crystal, symmetry, case, functional, result
PtTi3Si4, No. 6, -, optB88-vdW, mean density of states in a window of roughly ±0.4 eV centred on EF 0.609 states/eV per atom
WMoSiGe3, Cm, "neutral Ge vacancy (next to 3 Ge, 3 Mo, 2 Si and 2 W), 36-atom cell, from the pure elements", r²SCAN, ΔEf 1.59 eV